Computed values

formula  symmetry  case  theory  surface energy [J/m^2]
Ca₃CdO₄ (calcium cadmium oxide)  P4/mmm  (110) surface, t_film = 11.9 Å  SevenNet-l3i5 (machine-learned potential)  0.60